DFT results

Formula & Space group & Theory & Spin contribution to the total magnetic moment with SOC [μB per formula unit] \\
\hline
potassium osmium phosphide KOsP & P4/nmm & r2SCAN+rVV10 & 0.12 \\
lanthanum lead carbide La$_{5}$Pb$_{3}$C & P6$_{3}$/mcm & r²SCAN & 0.84 \\